Computed values

- tetragonal PrSeF (space group P4/nmm): r²SCAN shifted to the HSE06 gap long-wavelength refractive index 2.46, high-frequency dielectric constant ε_∞ 6.05, real part of the complex refractive index at 589 nm 2.66, birefringence Δn at long wavelengths 0.201, Δn at 589 nm 0.322, threshold energy for direct absorption of 1 per micrometer 2.14 eV
- tetragonal MgAg₂ (space group I4/mmm): DFT (r2SCAN) volume-normalized absorption cross section of a small nanosphere in water (400–700 nm) 31 μm²/μm³, volume-normalized absorption cross section of a small nanosphere in water (700–1350 nm) 1.0 μm²/μm³
- SrCaIrSi (space group R3m): r²SCAN+rVV10 interband imaginary permittivity ε″ at 3 eV 5.6, interband imaginary permittivity ε″ at 5 eV 2.8
- tetragonal La₅HgTe₄ (space group I4/m): r²SCAN+rVV10 reflectance (λ = 450 nm) 21 %, reflectance (λ = 550 nm) 22 %, reflectance (λ = 633 nm) 38 %, reflectance (λ = 650 nm) 40 %
- FeOCl-type ZrNBr: r²SCAN+rVV10 shifted to the HSE06 gap threshold energy for direct absorption of 1 per micrometer 2.89 eV, calculated onset–gap separation (E_onset − E_gap) 0.00 eV, threshold energy for direct absorption of 10 per micrometer 4.32 eV, direct optical absorption coefficient α at λ = 589 nm 0.00 per μm, ideal solar cell efficiency for a 0.5 μm thick absorber with direct absorption only 5.8 %
- MgB2C2 (space group Cmce): DFT (r2SCAN) effective electron mass in the a direction 0.30 m_0, effective electron mass in the b direction 0.82 m_0, electron effective mass along [001] 1.3 m_0
- tetragonal Sr₃SnRuO₇ (space group I4mm): DFT (r2SCAN) magnetic moment at the Ru site 1.16 Bohr magnetons
- tetragonal LaAgGa₅ (space group P4/mmm): DFT (r2SCAN) mean net atomic charge of La from Bader analysis 1.27 e, mean net atomic charge of Ag from Bader analysis -0.60 e, mean net atomic charge of Ga from Bader analysis -0.13 e
- tetragonal CrCo₃ (space group I4/mmm): DFT (r2SCAN) average volume per atom 11 A^3/atom
- hexagonal V₃SiS₆ (space group P6₃/mcm): hybrid DFT (HSE06) calculated minimum direct band gap 0.81 eV
- LiTl2ZnCl5 (space group Cmc21): r²SCAN+rVV10 magnitude of the Zn quadrupole coupling constant 6.86 MHz, maximum zinc nuclear quadrupole resonance (NQR) frequency 2.00 MHz
- cubic Mn₃AlC (space group Pm3̄m): DFT (r2SCAN) interband imaginary permittivity ε″ at 0.5 eV 36, interband imaginary permittivity ε″ at 0.75 eV 35, interband imaginary permittivity ε″ at 1 eV 30, interband imaginary permittivity ε″ at 1.25 eV 21, interband imaginary permittivity ε″ at 1.5 eV 23, interband imaginary permittivity ε″ at 2 eV 17